Computed values

FeBi2Se4, 2D form, +1.5% biaxial strain in its plane by DFT-LDA -> mean distance to the nearest neighbour 2.725 Å, height between the outermost atoms 9.731 Å, shortest distance from Fe to its first shell of neighbours 2.624 Å, longest distance from Fe to its first shell of neighbours 2.624 Å
ordered InSb0.75P0.25 (P-43m), on the lattice of In4As3P by MACE-MPA-0 (machine-learned potential) -> shear modulus (Hill average) 11.67 GPa, Young's modulus (Hill average) 33.46 GPa, elastic constant C11 91.94 GPa, elastic constant C12 79.49 GPa, elastic constant C44 17.76 GPa, Poisson's ratio (Hill average) 0.433